Calculated properties

Task: estimate the PBEsol result for Sc8Ni6InSn (P2/m).
Answer: enthalpy of formation -0.5 eV/atom

Task: estimate the r2SCAN+SOC result for Au3AgSn2 (Cmcm) (remark: doubtful: it includes the strain energy of another functional's geometry).
Answer: enthalpy of formation -0.1 eV/atom

Task: estimate the MACE-MPA-0+D3(BJ) (machine-learned potential) result for BaSrLaTaO6 (Cm).
Answer: enthalpy of formation -3.3 eV/atom

Q: What does TM give for SrCaPdGa (Amm2) (remark: doubtful: it includes the strain energy of another functional's geometry)?
A: The enthalpy of formation is -0.5 eV/atom.

Task: estimate the LDA result for Yb2Ni4AsP3 (Amm2) (remark: doubtful: it includes the strain energy of another functional's geometry).
Answer: enthalpy of formation -1.0 eV/atom

Task: estimate the HSE06 result for RbAg3Se2 (P-3m1).
Answer: enthalpy of formation -0.5 eV/atom

Task: estimate the HSE06+D3(BJ) result for Hf3VSe6Te2 (Pm) (remark: doubtful: it includes the strain energy of another functional's geometry).
Answer: enthalpy of formation -1.2 eV/atom

Task: estimate the r2SCAN result for Ba2Cu2S3O (Fmmm).
Answer: enthalpy of formation -1.3 eV/atom

Task: estimate the MACE-MPA-0 (machine-learned potential) result for Pd3Se2 (Cmcm).
Answer: enthalpy of formation -0.2 eV/atom

Q: What does OFR2 give for Ta4Nb3 (P6/mmm)?
A: The enthalpy of formation is 0.1 eV/atom.

Q: What does vdW-DF2 give for Ti2TaNi2Al5 (P4/mbm) (remark: doubtful: it includes the strain energy of another functional's geometry)?
A: The enthalpy of formation is -0.4 eV/atom.

Task: estimate the PET-MAD-S 1.6 (machine-learned potential) result for Cd3Hg2Se5 (Imm2).
Answer: enthalpy of formation -0.6 eV/atom

Task: estimate the PBEsol result for PdAu4Ag3 (I4/mmm).
Answer: enthalpy of formation -0.1 eV/atom

Task: estimate the HSE06 result for La2PdNiCu (P2_1/m) (remark: doubtful: it includes the strain energy of another functional's geometry).
Answer: enthalpy of formation -0.5 eV/atom

Task: estimate the HSE06 result for NaTl2AlF6 (Fm-3m).
Answer: enthalpy of formation -2.8 eV/atom

Q: What does MS-B86bl give for TaNb3Cr3 (P6mm) (remark: doubtful: it includes the strain energy of another functional's geometry)?
A: The enthalpy of formation is 0.1 eV/atom.